Simulation summary

r2SCAN-L run on SrScAgTe3 (P21/m) (remark: doubtful: it includes the strain energy of another functional's geometry) finished: ΔHf = -1.25 eV/atom
r2SCAN+rVV10 run on Ti2Ni2Zn3 (R-3m) finished: ΔHf = -0.31 eV/atom
PET-OMAD-S (machine-learned potential) run on Ba3Zn2P4 (C2/m) finished: ΔHf = -0.86 eV/atom
r2SCAN+D3(BJ)-ATM run on monoclinic Hf4SSeTe6 (No. 6) finished: ΔHf = -0.99 eV/atom
vdW-DF3-opt1 run on orthorhombic PdAu2Ag5 (No. 55) (remark: doubtful: it includes the strain energy of another functional's geometry) finished: ΔHf = -0.07 eV/atom
DFT-r2SCAN run on monoclinic In4PAs3 (No. 8) finished: ΔHf = -0.38 eV/atom
DFT-HSE06 run on rhombohedral K3Na3AsP2H3 (No. 146) finished: ΔHf = -0.36 eV/atom
DFT-r2SCAN run on orthorhombic NbVO5 (No. 62) finished: ΔHf = -2.72 eV/atom
DFT (LDA) run on orthorhombic Ni10Al2Se3S (No. 38) (remark: doubtful: it includes the strain energy of another functional's geometry) finished: ΔHf = -0.43 eV/atom
DFT-PBEsol run on Ba2Mg3AlGe4 (P-4m2) finished: ΔHf = -0.46 eV/atom
MS2 run on In6AlAs6Sb (R3m) (remark: doubtful: it includes the strain energy of another functional's geometry) finished: ΔHf = -0.22 eV/atom
DFT-PBEsol run on monoclinic Li8SrCaBi4 (No. 10) finished: ΔHf = -0.68 eV/atom
PET-OMat-S (machine-learned potential) run on cubic Ti8Mo4Ni3Rh (No. 221) finished: ΔHf = -0.34 eV/atom
MACE-MPA-0 (machine-learned potential) run on orthorhombic Zr2Fe8SiGe3 (No. 38) finished: ΔHf = -0.34 eV/atom
DFT (LDA) run on MgZrNi2 (Amm2) (remark: doubtful: it includes the strain energy of another functional's geometry) finished: ΔHf = -0.28 eV/atom
DFT-PBEsol run on HfTa2AlC2 (P63/mmc) finished: ΔHf = -0.74 eV/atom
DFT-r2SCAN run on hexagonal TiVC2 (No. 194) finished: ΔHf = -0.77 eV/atom
PET-OMat-S (machine-learned potential) run on orthorhombic Ca4Ir2PdPtN4 (No. 69) finished: ΔHf = -0.67 eV/atom
optPBE-vdW run on orthorhombic Ti4Ni2P3 (No. 38) (remark: doubtful: it includes the strain energy of another functional's geometry) finished: ΔHf = -1.03 eV/atom
DFT-HSE06 run on Hf2Zr3Al (Amm2) (remark: doubtful: it includes the strain energy of another functional's geometry) finished: ΔHf = -0.14 eV/atom
PET-OMAD-S (machine-learned potential) run on Sc3Sn2Si3 (P-62m) finished: ΔHf = -0.52 eV/atom
MACE-MPA-0 (machine-learned potential) run on V2W6CN7 (P3m1) finished: ΔHf = -0.39 eV/atom
DFT (LDA) run on trigonal MgZn2O3 (No. 164) (remark: doubtful: it includes the strain energy of another functional's geometry) finished: ΔHf = -2.20 eV/atom
PET-OMat-S (machine-learned potential) run on tetragonal Ti2NbCo (No. 123) finished: ΔHf = -0.18 eV/atom
PET-OMat-S (machine-learned potential) run on hexagonal Fe2Ge (No. 189) finished: ΔHf = -0.05 eV/atom
SevenNet-0 (machine-learned potential) run on trigonal YScAu2Ga2 (No. 164) finished: ΔHf = -0.80 eV/atom
r2SCAN+rVV10 run on trigonal FeNiTe (No. 164), 2D form, 1 layer (remark: doubtful) finished: ΔHf = -0.07 eV/atom
DFT-r2SCAN run on orthorhombic Ru3PtCu2Al2 (No. 69) finished: ΔHf = -0.29 eV/atom
DFT (LDA) run on trigonal SrPbZn2O2S2 (No. 156) finished: ΔHf = -1.58 eV/atom
DFT (LDA) run on Y2ScHf3Ir6 (Immm) (remark: doubtful: it includes the strain energy of another functional's geometry) finished: ΔHf = -0.86 eV/atom
BEEF-vdW run on orthorhombic NbCuSn (No. 62) (remark: doubtful: it includes the strain energy of another functional's geometry) finished: ΔHf = 0.02 eV/atom
rVV10 run on orthorhombic AuHS (No. 39) finished: ΔHf = -0.17 eV/atom